First-principles data

Formula	Symmetry	Case	Theory	Remark	Result
the gas-phase dissociative electron attachment e⁻ + VBr3 → VBr2 + Br⁻	-	-	PBE0-D3(BJ)//ωB97X-D3(BJ)	not checked against measurements	thermochemical threshold Eth(0 K) -0.40 eV
dimerized Si(100)-(2×1) with one NH2 at the same end of every dimer in the row and one H at the opposite end	-	etch step (*Si)2(*SiH)Si(NH2) + HF(g) + H2O(g) → (*Si)(*SiH)SiF(NH2) + *SiH + H2O(g) (HF breaking the Si-Si back bond, with H2O as the proton's relay), cell area 1.18 nm²	rev-vdW-DF2//r2SCAN+rVV10	not checked against measurements	total binding energy of the two coadsorbed reactants relative to the free molecules and surface (negative if bound) -1.26 eV; E(separated products) − E(separated reactants) -0.65 eV; net energy change from separated reactants to separated products at the best site located -0.81 eV; reaction energy ΔEr (free reactants to adsorbed products, desorption excluded) -0.97 eV
single C-for-S substitution in a freestanding 2H-MoS2 monolayer strained in plane to εxx = εyy = +2%	-	-	hybrid DFT (HSE06)	-	most stable charge state for EF at midgap 0.00 e; upper limit of the stable charge-state range 0.00 e; most negative thermodynamically stable charge -1 e
amorphous Ga-Zn-O with Ga:Zn = 1:1	-	O atom (neighbours Ga at 1.83 Å (which has 3 O), Zn at 1.94 Å (4 O), Ga at 1.99 Å (5 O); 5.79 Å from the defect) at an O vacancy holding one H (charge 0; as H on metal; the missing O was bonded to 2 Ga and 1 Zn; nearest metals Zn at 1.9 Å, Ga at 1.9 Å, Ga at 2.3 Å, Zn at 3.3 Å and Ga at 3.3 Å)	DFT (r2SCAN)	not checked against measurements; a learned potential made the glass; this form is never the stable one in HSE06	¹⁷O isotropic hyperfine coupling constant -32.1 MHz; principal ¹⁷O HFCC (smallest in magnitude) -14.6 MHz; ¹⁷O hyperfine tensor eigenvalue of second-largest magnitude -14.9 MHz; largest-magnitude principal value of the ¹⁷O hyperfine tensor -67.0 MHz
adsorbed cyclo-CCCH2CH2CHCHCH2CH on the (211) surface of rhodium	-	-	r2SCAN+rVV10//rev-vdW-DF2	the same calculation in rev-vdW-DF2 missed its lab check; the slab's lower magnetic state isn't used	formation energy with CH4(g) and H2(g) as reference states 6.93 eV
tungsten	Im-3m, no. 229	(3 3 -2)-oriented surface, off-cut from (110), not reconstructed	RPBE on rescaled PBEsol geometries	not checked against measurements	surface energy per unit area 3.41 J/m^2
Mo3B2	P4/mbm, no. 127	J ⟂ [100] within the (001) surface plane, single crystal, Fuchs-Sondheimer-type diffuse surfaces with p = 0	r2SCAN + a Boltzmann size-effect model	not checked against measurements; its bulk resistivity comes from a calculation that missed its lab check	film resistivity ρ at t = 5 nm, T = 295 K 27.3 uOhm cm; film resistivity ρ at t = 10 nm, T = 295 K 22.8 uOhm cm; film resistivity ρ at t = 20 nm, T = 295 K 20.8 uOhm cm
H⁺ release from aqueous [Ni(C5H7O2)(H2O)4]⁺ to form dissolved [Ni(C5H7O2)(OH)(H2O)3]	-	ligand, in any protonation state: acetylacetonate	ωB97M-V/SMD//B3LYP-D4 with 12 explicit outer waters	this method missed its lab check; the method's mean absolute error on like measurements is 1.6 log units	pKa (25 °C) 7.9; standard Gibbs free energy of reaction at 25 °C 45.2 kJ/mol
a-SiO2 (4.1 Si-CH3/nm²)	-	etch step (*O)2Si(CH3)2 + H2O(g) → (*O)2Si(CH3)(OH) + CH4(g) (H2O replacing CH3), at the Si atom initially bonded to two O (1.64, 1.65 Å) and two C (1.84, 1.85 Å), 1.85 Å bond cleaved, 1.45 nm² surface cell	HSE06-D3(BJ)//r2SCAN+rVV10 with a CCSD(T) cluster correction	not checked against measurements; one patch of a glass that a learned potential made; one site of one small amorphous model	E_ads of the reactant (negative if bound) -0.33 eV
amorphous InGaZnO4 of low density (5.53 g/cm³)	-	In atom (neighbours O at 2.03, 2.04, 2.06 and 2.09 Å; nearest metal Ga at 3.37 Å; 2.83 Å from the defect) at an O vacancy (charge +1; the missing O was bonded to 3 In and 1 Zn; nearest metals In at 1.9 Å, Zn at 2.2 Å, In at 2.5 Å, In at 2.8 Å and In at 2.9 Å)	DFT (r2SCAN)	a learned potential made the glass; this form is never the stable one in HSE06	s-like net spin within the atom's PAW radius 0.007 electrons; p contribution to the atom's net spin in its projector augmented-wave (PAW) sphere 0.002 electrons; local d spin magnetization in the PAW sphere 0.001 electrons
carbon	Fd-3m, no. 227	Mo in an interstitial position, neutral charge state	HSE06 (partly with r2SCAN force constants) + T-matrix and Boltzmann transport	the same calculation in r2SCAN missed its lab check; rough, as it's largely extrapolated to long waves; from a small supercell, whose images affect the defect strongly	κL at 300 K with 1 × 10²¹ defects/cm³ 123 W/mK
a-In2O3	-	In atom (bonded to 5 O; 2.86 Å from the defect) at an O vacancy (charge +2; the missing O was bonded to 4 In; nearest metals In at 2.1 Å, In at 2.2 Å, In at 2.9 Å, In at 3.0 Å and In at 3.9 Å)	DFT (r2SCAN)	such values missed their lab check, which had only other elements; a learned potential made the glass	C_Q(¹¹⁵In) 300 MHz; asymmetry parameter η of the electric field gradient tensor 0.47
EtCOOH adsorbed on bare Ge(100), with buckled dimers (p(2×2))	-	molecular adsorbate, areal density 0.78 nm⁻²	HSE06-D3//r2SCAN+rVV10	the same calculation in r2SCAN+rVV10 missed its lab check	adsorption energy (negative if bound) -1.02 eV
clean monoclinic ZrO2(-111) slab	-	surface O atom (bonded to 2 Zr, and to Hf of the adsorbate; 0.1 Å above the adsorbate-free surface's top heavy atom) beside intact adsorbed Hf(NMe2)4, coverage 0.75 × 10¹⁴ cm⁻²	PBEsol ΔSCF on r2SCAN+rVV10 geometries	its lab check passed, but had no case like this	BE(O 1s) relative to E_vac of the surface prior to adsorption (single-line experimental calibration) 534.77 eV; ΔEB(O 1s) relative to the substrate line -0.57 eV
the reaction H2* → 2 H* on Si-terminated HfSi(210) (axes b < c < a)	-	-	harmonic transition-state theory on rev-vdW-DF2	this method missed its lab check on barriers	log10 k_fwd (s⁻¹) at 200 °C 7.4; log10 k_fwd (s⁻¹) at 300 °C 8.3; log10 k_fwd (s⁻¹) at 400 °C 8.9; base-10 logarithm of the per-site reverse rate constant in s⁻¹ at 300 °C and unit coverages 7.7; log10 γ at 300 °C, γ = reaction probability per gas-surface collision -3.3
a single Co adatom on Ir(111)	-	unreacted with the surface	r2SCAN+rVV10	this method missed its lab check	energy required to remove the adatom from the surface to vacuum as a free atom 4.08 eV
amorphous indium gallium zinc oxide with an atomic ratio of In:Ga:Zn = 1:3:2	-	O atom (bonded to 2 Ga and 1 Zn; 3.65 Å from the defect) (the lower in coupling of 2 such) at interstitial H (charge -1; as H on metal; nearest metals Ga at 1.6 Å, Ga at 2.4 Å, Zn at 2.4 Å, Ga at 2.8 Å and Zn at 2.9 Å)	DFT (r2SCAN)	such values missed their lab check; a learned potential made the glass; usually not the lowest form at this charge; includes a lasting rearrangement of the glass	electric quadrupole coupling constant C_Q of the O-17 nucleus 4.54 MHz; asymmetry parameter η of the electric field gradient tensor 0.82
the gas-phase reaction P(OEt)3 → P(OH)(OEt)2 + C2H4	-	-	CCSD(T)//PBE0-D3(BJ)	not checked against measurements	reaction enthalpy ΔHr at T = 298 K 58.0 kJ/mol
cassiterite (stannic oxide)	-	P-on-Sn substitution, in the q = +1 charge state	hybrid DFT (HSE06)	-	P self-force constant along the softest principal axis 18.2 eV/Å²; intermediate principal value of the onsite force-constant tensor Φii of the phosphorus atom 26.1 eV/Å²; on-site spring constant k_max of phosphorus in the direction of greatest stiffness 32.0 eV/Å²
Ti at the Σ13 (431)[-111] symmetric tilt grain boundary in bcc Mo	-	solute coverage of one atom per 1.01 nm²	DFT (r2SCAN)	only its sign was checked against measurements	Rice-Wang change in work of separation per solute atom, solute at its most stable site on either fracture surface (negative if embrittling) -0.07 eV; change in ideal work of separation per area, solute in its most stable free-surface site on either side -0.01 J/m^2
m-hafnium dioxide	-	Ir in an interstitial position, N↑ − N↓ equivalent to 1 μB at q = +2 and 0 μB at q = +1	DFT (r2SCAN)	the host also self-traps holes; such barriers missed their lab check, and real ones can be far lower	Marcus barrier for hole capture in charge state +1 0.14 eV
gaseous GeF(OH)3	-	name: fluorotrihydroxygermane	ωB97M-V//ωB97X-D3(BJ)	-	E(cation, optimized) − E(cation, neutral geometry) -0.98 eV
amorphous In-Ga-Zn oxide (In:Ga:Zn = 10:1:1)	-	In atom (bonded to 6 O at 2.05 to 2.43 Å), defect-free, quenched sample 4	LAK on r2SCAN geometries	such values missed their lab check, which had only other elements; a learned potential made the glass	C_Q(¹¹⁵In) -337 MHz
gaseous GeH(OMe)3⁺	-	doublet, cation of: trimethoxygermane	ωB97X-D3(BJ)	-	E_ZPE 3.596 eV
interstitial H2 in amorphous Ga-Zn-O (Ga:Zn = 2:1)	-	mean over sites beside voids	DD-PBE0	a learned potential made the glass; not checked against measurements	lowest single-jump migration energy Em of H2 (charge 0) 0.78 eV; minimum ΔE‡ for H2 → M–H + OH in one hop (charge state 0) 0.84 eV
bare α-Al2O3(0001)	-	surface O atom (bonded to 3 Al, and to B of the adsorbate; 0.1 Å above the adsorbate-free surface's top heavy atom) beside intact adsorbed BF3, coverage 0.73 per nm²	r2SCAN ΔSCF on r2SCAN+rVV10 geometries	its lab check passed, but had no case like this; partly dissociated, with a bond stretched by over 18%	BE(O 1s) relative to E_vac of the surface prior to adsorption (single-line experimental calibration) 537.27 eV; ΔEB(O 1s) relative to the substrate line 1.93 eV; initial-state contribution to the substrate-referenced oxygen 1s binding-energy shift 1.38 eV; final-state contribution to the O 1s core-level shift relative to the substrate peak 0.55 eV
B-tantalum(V) oxide	C2/c, no. 15	Ag-on-Ta substitution	DFT (r2SCAN)	the spin is unsure	unpaired electron count at charge +3 1; unpaired electron count at charge -1 1; unpaired electron count at charge -3 1; unpaired electron count at charge -4 0.0; Ag local moment for q = +3 (PAW sphere) 0.13 μB; Ag local moment for q = -1 (PAW sphere) 0.34 μB
interstitial hydrogen in amorphous indium zinc oxide (In:Zn = 2:1)	-	168-atom cell, configuration 1, Fermi energy at the conduction band edge, ½H2 reference	HSE06 (relaxed in HSE06)	a learned potential made the glass; not checked against measurements; includes a lasting rearrangement of the glass	formation energy E_f at the most favorable site for OH with two neighboring trapped electrons at charge -1 -0.30 eV
(21-31) twin boundary of TaN in its WC-type structure	-	-	RPBE	not checked against measurements	excess energy of the grain boundary per unit area 2.483 J/m^2
the gas-phase protolysis AlF3 + H2O2 → Al(OOH)F2 + HF	-	-	ωB97M-V//ωB97X-D3(BJ)	-	enthalpy change of the reaction at 298 K 25.2 kJ/mol; free enthalpy of reaction ΔrG at 100 °C and 1 bar 29.8 kJ/mol; free enthalpy of reaction ΔrG at 200 °C and 1 bar 30.8 kJ/mol; free enthalpy of reaction ΔrG at 300 °C and 1 bar 31.6 kJ/mol; free enthalpy of reaction ΔrG at 400 °C and 1 bar 32.3 kJ/mol
NH2/NH-terminated amorphous Si3N4 (4.3 NH2/nm², 4.3 NH/nm²)	-	reaction N-H* + Ru(EtCp)2 → N-Ru(EtCp)* + EtCpH (Ru(EtCp)2 = bis(ethylcyclopentadienyl)ruthenium) at a full inhibitor layer of acetylacetone (enol) (bound by Hacac + NH2* → C5H7O2* + NH3; 3.4 per nm²), less one molecule per cell,, 1.16 nm² periodic slab, gas held at 10 Pa	transition-state theory on rev-vdW-DF2//r2SCAN+rVV10	not checked against measurements; its edge-sharing tetrahedra may be unusually reactive; one patch of a glass that a learned potential made; the slab has a lower form; with estimated vibrations	log10(r_net / s⁻¹) per site at 150 °C, competing reactions neglected -32.0; log10(r_net / s⁻¹) per site at 250 °C, competing reactions neglected -26.2; log10(r_net / s⁻¹) per site at 350 °C, competing reactions neglected -22.2
layer of chlorine atoms adsorbed on the silicon-terminated (021) face of ZrSi2 (indexed with c < a < b)	-	supercell area of 0.92 nm²	harmonic free energies on r2SCAN+rVV10//rev-vdW-DF2	not checked against measurements; rough, and ignores reactions; a lower bound, as no denser layer was counted	equilibrium adsorbate coverage at 200 °C, p(Cl2) = 10 Pa 10.9 per nm²; equilibrium adsorbate coverage at 300 °C, p(Cl2) = 10 Pa 10.9 per nm²; equilibrium adsorbate coverage at 400 °C, p(Cl2) = 10 Pa 10.9 per nm²